We ran PBEsol ΔSCF on r²SCAN+rVV10 geometries on a surface Zn atom (bonded to 3 O, and to O of the adsorbate; level with the adsorbate-free surface's top heavy atom; Zn-O 1.90 to 1.99 Å, Zn-adsorbate O 1.98 Å) beside reacted HCOOH (split into CHO2 (on Zn) and H (on O)) on wurtzite (B4) ZnO with a bare (10-10) surface (θ = 0.75 nm⁻²) (remark: other products may be lower) and found that its core-level Zn 2p3/2 binding-energy shift (relative to the substrate's own line) is 0.06 eV.
We ran PBEsol ΔSCF on r²SCAN+rVV10 geometries on a Zn atom (bonded to 3 O of the surface) of the adsorbed product of the step O-H* + O-ZnMe* → (O)2Zn* + CH4 (earlier: ZnMe2 binds at O-H and loses Me as CH4) on non-crystalline SiO2 carrying 4.1 OH per nm² of surface (θ = 0.69 nm⁻²) (remark: not checked against measurements; one small patch, and a learned potential made the glass; the surface is metastable, as it has a lower form; the product may have lower forms) and found that its core-level Zn 2p3/2 binding-energy shift (relative to Zn bonded to 2 C in gaseous ZnMe2) is 0.12 eV.